First-principles data

| Compound | Case | Method | Remark | ΔE_mix vs. isostructural 2D MgSnBr₆ and 2D MgSnI₆ [meV per atom] |
|---|---|---|---|---|
| BrI₅MgSn | nanosheet | GGA-PBE | doubtful: the cell and its end members may not have kept one structure | 1.733 |